Simulation summary

- intermetallic Ta6Al7 in #166: r2SCAN imaginary part of the interband dielectric function at 3 eV 17, imaginary part of the interband dielectric function at 5 eV 10
- intermetallic Au4Ga2Sn in #65: r2SCAN theoretical energy gap including spin-orbit interaction 0.00 eV